DFT results

optB88-vdW//rev-vdW-DF2 predicts that the dissociation of adsorbed CH3N(CH)CH3 into adsorbed N(CH3)2 and CH on the Al-terminated Al3Ti(110) surface (remark: the same calculation in rev-vdW-DF2 missed its lab check) has a barrier height from the adsorbed reactant to the transition state of 0.54 eV.
scalar-relativistic LDA gives an isolated pair of neutral K and Cd atoms (lowest electronic state found, relative to the separate atoms) (remark: not checked against measurements) an interatomic potential at 1.2 Å of 61.50 eV, an interatomic potential at 1.3 Å of 42.25 eV, an interatomic potential at 1.4 Å of 29.24 eV, an interatomic potential at 1.5 Å of 20.44 eV, an interatomic potential at 1.6 Å of 14.47 eV and an interatomic potential at 1.8 Å of 7.583 eV.
LAK with a full core hole on r2SCAN geometries predicts that an O atom (neighbours Ga at 1.86 Å (which has 4 O), Zn at 1.98 Å (4 O), In at 2.19 Å (6 O), In at 2.21 Å (5 O); 3.99 Å from the defect) at an O vacancy (charge 0; the missing O was bonded to 3 In and 1 Zn; nearest metals In at 1.7 Å, In at 1.9 Å, Zn at 2.2 Å, In at 2.7 Å and In at 3.5 Å) in amorphous phase of In-Ga-Zn-O with 5:1:3 cation stoichiometry (1 eV broadening, energy scale calibrated to ZnO's measured peak) (remark: not checked against measurements; a learned potential made the glass) has a X-ray absorption cross-section σ at O K-edge peak 1 of 2 of 1.07 Mb and a σ_peak (O K-edge, 2nd of 2 peaks) of 0.49 Mb.
B2GP-PLYP-D3(BJ)//ωB97X-D3(BJ) predicts that dissociative electron attachment to gas-phase WI2 yielding WI⁻ + I (remark: not checked against measurements; includes a large, rough spin-orbit shift; a ground state's spin is unsure) has a thermodynamic threshold (T = 0 K) of 1.71 eV.
PBEsol on HSE06 geometries gives Pt at the Si position (PtSi) in α-quartz SiO2 (charge +1, spin 1/2, about C2 symmetry, nucleus: Pt with 4 O at 1.83 to 1.89 Å, part of the defect and with the most spin) (remark: transition-metal guests' couplings missed their lab check; the ground state is unsure; much of the isotropic part may be the PAW potential's error; the orbital term is left out, and may be large) an average of the three principal values of the ¹⁹⁵Pt hyperfine tensor of -532 MHz.
r2SCAN on HSE06 geometries predicts that N at the O position (NO) in rock-salt MgO (charge +2, spin 1/2, about C2v symmetry, nucleus: O with 6 Mg at 2.10 to 2.16 Å, 2.72 Å from the atom with the most spin, mean of 4 alike) (remark: this charge is never the stable one; the sign means little, as η is near 1) has a ¹⁷O quadrupole coupling constant of 0.84 MHz.
detailed balance with unit sticking on optB88-vdW//rev-vdW-DF2 predicts that SiF3N(CH3)2 adsorbed on Ni-terminated δ-Ni2Si(100) (axes b < a < c) (remark: the same calculation in rev-vdW-DF2 missed its lab check on binding energies) has a log10(k_d/s⁻¹) for desorption at 200 °C of 6.3, a log10(k_d/s⁻¹) for desorption at 300 °C of 8.3 and a log10(k_d/s⁻¹) for desorption at 400 °C of 9.7.
r2SCAN+rVV10 gives a (110) slab in vacuum with 2 cation layers cleaved from bulk α-PbO2-type TiO2 (space group Pbcn) (indexed on a 4.5 × 5.5 × 4.9 Å cell, bare) (remark: not checked against measurements; these methods wrongly put other TiO2 phases below rutile) an energy relative to bulk rutile (P42/mnm) of 639.2 meV per cation and an energy of the parent bulk crystal relative to bulk rutile (P42/mnm) of -26.6 meV per cation.
r2SCAN+rVV10 gives dicobalt hexacarbonyl tert-butylacetylene adsorbed on β-Si3N4(0001) with 6.0 OH and 6.0 NH per nm² (coverage 0.67 per nm², intact) (remark: the surface is metastable, as it has a lower form) an E_def,surf of 0.03 eV, an adsorbate distortion energy of 0.02 eV, an interaction energy between the distorted adsorbate and distorted surface of -0.91 eV and a ΔE_c,nl on adsorption (nonlocal dispersion term) of -0.68 eV.
ωB97M-V//r2SCAN+rVV10 predicts that pyridine adsorbed on Si(100)-(2×1), with one H on each dimer atom (1.18 nm² cell) (remark: not checked against measurements) has a molecular ΔE_ads (negative for binding) of -0.36 eV.
r2SCAN on HSE06 geometries predicts that Cl at the O position (ClO) in monoclinic ZrO2 (charge +2, spin 1/2, on the O site with 3 Zr at a mean 2.09 Å, about C1 symmetry, nucleus: Zr with 7 O at 2.06 to 2.30 Å and 1 Cl at 2.95 Å, 2.19 Å from the atom with the most spin) (remark: this charge is never the stable one; the isotropic part is numerically unsure by about 3 MHz; the isotropic part lacks core polarization; in a test radical the isotropic part was over 25% off the all-electron value) has a ⁹¹Zr Fermi contact term A_iso of 5.85 MHz.
detailed balance with unit sticking on optB88-vdW//rev-vdW-DF2 gives AlF adsorbed on Al-terminated Al3Ta(110) (remark: the same calculation in rev-vdW-DF2 missed its lab check on binding energies) a log10(k_d/s⁻¹) for desorption at 200 °C of 3.2, a log10(k_d/s⁻¹) for desorption at 300 °C of 5.3 and a log10(k_d/s⁻¹) for desorption at 400 °C of 6.7.
scalar-relativistic LDA gives a single gas-phase pair of neutral Ne and Tc atoms (lowest electronic state found, classical scattering by the repulsive part of the potential, by centre-of-mass energy) (remark: not checked against measurements) a transport cross-section σ_tr at E = 100 eV of 3.06 Å², a transport cross-section σ_tr at E = 300 eV of 1.76 Å², a transport cross-section σ_tr at E = 1000 eV of 0.904 Å² and a transport cross-section σ_tr at E = 3000 eV of 0.422 Å².
RPBE on r2SCAN+rVV10 geometries predicts that lone vanadium adatom on suspended monolayer 1H-MoS2 with one Mo and three of its coordinating S atoms missing, cut from the upper surface (remark: the same calculation in r2SCAN+rVV10 missed its lab check; the top is a crossing of two electronic states) has a saddle-point energy for passing through, measured from the free-atom limit of -5.83 eV and an E_TS for penetration vs. adatom on the pristine sheet of -3.82 eV.
LAK with a full core hole on r2SCAN geometries gives an O atom (neighbours Ga at 1.80 Å (which has 4 O), Zn at 1.87 Å (4 O), Zn at 1.97 Å (4 O)) in low-density amorphous InGaZnO4 (5.53 g/cm³) (defect-free, quenched sample 1, 1 eV broadening, energy scale calibrated to ZnO's measured peak) (remark: not checked against measurements; a learned potential made the glass) a X-ray absorption cross-section σ at O K-edge peak 1 of 2 of 1.17 Mb and a σ_peak (O K-edge, 2nd of 2 peaks) of 0.47 Mb.
r²SCAN predicts that Fe at the Al position (FeAl) in 2H-AlN (in its lowest form at each charge) (remark: not checked against measurements) has a lowest principal elastic dipole moment at charge -1 and E_F = E_v (positive sign: defect expands the lattice) of -0.2 eV, a middle principal elastic dipole moment at charge -1, Fermi level at VBM (sign convention: positive expands the crystal) of 9.8 eV and a highest elastic dipole principal value for the defect with charge -1, Fermi level at the top of the valence band (expansion positive) of 9.8 eV.